With rev-vdW-DF2, we obtain for Pt_Se point defect in suspended monolayer InSe (remark: not checked against measurements) a formation energy when neutral (from fcc Pt and solid Se) of 2.10 eV.